Simulation summary

With r2SCAN meta-GGA, we obtain for SrAgGa2 [Cmcm] a B_0 of 53 GPa.
With r2SCAN+U, we obtain for Zn4MnO5 [No. 156] a B_0 of 142 GPa.
Calculations on Ba2NbS4 [I4/mmm] with r2SCAN+rVV10 yield a B_0 of 68 GPa.
With r2SCAN meta-GGA, we obtain for ScSbO4 [Cmmm] a B_0 of 193 GPa.
Calculations on AuSnTe [No. 31] with r2SCAN+rVV10 yield a B_0 of 73 GPa.
With r2SCAN meta-GGA, we obtain for BaSr4Pt [C2/c] a B_0 of 13 GPa.
With r2SCAN meta-GGA, we obtain for BaSr2Pt [No. 9] a B_0 of 18 GPa.
With r2SCAN meta-GGA, we obtain for ordered In0.5Al0.5F2 [No. 15] a B_0 of 46 GPa.
With r2SCAN+U, we obtain for VWO4 [No. 33] a B_0 of 234 GPa.
With r2SCAN meta-GGA, we obtain for La4PtZn3 [P4/mmm] a B_0 of 57 GPa.
With r2SCAN meta-GGA, we obtain for Sc2HfZrAs4 [P2/m] a B_0 of 109 GPa.
Calculations on MgMnSnS4 [No. 74] with r2SCAN meta-GGA yield a B_0 of 68 GPa.